DFT results

GGA-PBEsol predicts that InCuAuAg [P3m1, #156] has an electronic DOS in a window of about ±0.2 eV centered on the Fermi energy of 0.231 states/eV per atom.

GGA-PBE gives Sn<sub>2</sub>Cu<sub>3</sub>Ni<sub>3</sub> [Pmm2, #25] (+1.2% biaxial strain in the (001) plane) an electronic DOS in a window of about ±0.2 eV centered on the Fermi energy of 0.501 states/eV per atom.

PBE+D3(BJ) gives Ga<sub>2</sub>In<sub>2</sub>AsSb<sub>3</sub> [Imm2, #44] (at 0.5 GPa) an electronic DOS in a window of about ±0.2 eV centered on the Fermi energy of 0.482 states/eV per atom.

GGA-PBE gives Mg2CdPb [Pmm2] (-2% biaxial strain in the (100) plane) (remark: doubtful: the k-mesh, or the interpolation on it, may be too coarse) an electronic DOS in a window of about ±0.2 eV centered on the Fermi energy of 0.370 states/eV per atom and an avg. Fermi velocity v<sub>F</sub> of 9.547 10⁵ m/s.

r²SCAN gives RuSnPb<sub>2</sub>O<sub>6</sub> [P4/mmm, #123] (at 12 GPa) an electronic DOS in a window of about ±0.2 eV centered on the Fermi energy of 0.207 states/eV per atom, a degree of spin polarisation around E<sub>F</sub> of -90.20 % and a highest spin magnetic moment among all atomic sites of 1.399 Bohr magnetons.

r²SCAN predicts that rocksalt titanium nitride (+1% biaxial strain in the (110) plane) has an electronic DOS in a window of about ±0.2 eV centered on the Fermi energy of 0.418 states/eV per atom, an avg. Fermi velocity v<sub>F</sub> of 7.144 10⁵ m/s, a ΔE vs. the undeformed cell of 3.455 meV/atom and an average in-plane stress (σ<sub>xx</sub> + σ<sub>yy</sub>)/2 (tensile > 0) of 5.971 GPa.

SCAN gives Zr2N [P42/mnm] (+3.6% uniaxial strain along [001]) an electronic DOS in a window of about ±0.2 eV centered on the Fermi energy of 0.484 states/eV per atom.

rev-vdW-DF2 gives HfTiCSi [R3m, #160] (at 6 GPa) an electronic DOS in a window of about ±0.2 eV centered on the Fermi energy of 0.378 states/eV per atom and an avg. Fermi velocity v<sub>F</sub> of 5.025 10⁵ m/s.